First-principles data

- gas-phase dissociative ionization e⁻ + Ru(acac)2(CO) → Ru(acac)(CO)⁺ + acac + 2 e⁻, acac: acetylacetonato: r²SCAN-D4//ωB97X-D3(BJ) (remark: not checked against measurements) thermodynamic threshold energy at 0 K 10.96 eV
- GaN (wurtzite), Lu content 33.3% of cation sites, (0001) film at -3% biaxial strain, one quasi-random Ga32Lu16N48 cell, single domain: DFT-r2SCAN (remark: not checked against measurements) e33 0.81 C/m2, e31 -0.61 C/m2, e15 -0.49 C/m2, clamped-film piezoelectric coefficient e31,f -0.97 C/m2
- diamond (C), Ir at a substitutional site, in its lowest form at each charge: DFT-r2SCAN defect relaxation volume in charge state -1 at EF = E_VBM 14.6 Å3, ΔV_rel (q = -1, EF = EC) 13.8 Å3, biaxial strain coefficient of the formation energy ((001) plane, tensile strain positive) in charge state -1, Fermi energy at the valence-band maximum -735 meV/%, strain sensitivity of the defect formation energy under [110] uniaxial tensile stress, signed minimum over orientations (q = -1, Fermi level at VBM) -413 meV/%, upper limit over orientations of the formation energy vs. tensile strain slope, uniaxial stress along [110], charge -1, Fermi energy at the valence band edge -313 meV/%
- a Ga dangling bond (backed by three N) near the interface of SiO2 on GaN(1-100), 0.7 Å into the GaN from interface 2, total charge 0, reaction: Ga• + H2 → Ga-H + H: DFT-r2SCAN (remark: one path at one site in one model; a doubtful saddle; no saddle lies above both ends; the end was held apart, and is no minimum; not checked against measurements) Ea,rev 0.00 eV
- beta-Ga2O3, Ga interstitial, charge +2, spin 1/2, about Cs symmetry, nucleus: Ga with 4 O at 1.86 to 2.00 Å and 1 Ga at 2.49 Å, part of the defect, 2.49 Å from the atom with the most spin: DD-PBE0 on HSE06 geometries (remark: this charge is never the stable one; the isotropic part lacks core polarization) A_iso(⁶⁹Ga) 924 MHz, ⁶⁹Ga anisotropic hyperfine parameter b (A∥ = a + 2b) 48.2 MHz
- HfP2 (Pnma), r2SCAN structure, axes b < a < c: r²SCAN + SOC resistivity–mean free path product for transport along a, constant-λ approximation 42.4 ×10⁻¹⁶ Ω m², resistivity–mean free path product for transport along b, constant-λ approximation 60.5 ×10⁻¹⁶ Ω m², ρλ along the c axis at constant λ 111 ×10⁻¹⁶ Ω m², ρ·λ (constant-MFP model, with ρ taken as 3/Tr σ) 61.1 ×10⁻¹⁶ Ω m²
- the gas-phase reaction SeCl(NEt2) → SeCl + NEt2: a collision-limit estimate on r²SCAN-D4//PBE0-D3(BJ) (remark: not checked against measurements) log10 of the upper limit to the high-pressure-limit rate constant (s⁻¹) at 200 °C -4.7, log10 of the upper limit to the high-pressure-limit rate constant (s⁻¹) at 300 °C -0.6, log10 of the upper limit to the high-pressure-limit rate constant (s⁻¹) at 400 °C 2.3
- BN (F-43m), interstitial O, charge -2, no free-carrier scattering, 1e20 defects/cm³: PBEsol (partly with r²SCAN force constants) + T-matrix and Boltzmann transport (remark: the same calculation in r2SCAN missed its lab check on dopants that give free carriers; the defect's scattering is probably a little low) mean phonon scattering rate at 3 THz due solely to defect-induced IFC changes 0.96 ns⁻¹, mean phonon scattering rate at 4 THz due solely to defect-induced IFC changes 3.2 ns⁻¹, mean phonon scattering rate at 6 THz due solely to defect-induced IFC changes 19 ns⁻¹, mean phonon scattering rate at 8 THz due solely to defect-induced IFC changes 68 ns⁻¹, mean phonon scattering rate at 12 THz due solely to defect-induced IFC changes 290 ns⁻¹, mean phonon scattering rate at 16 THz due solely to defect-induced IFC changes 240 ns⁻¹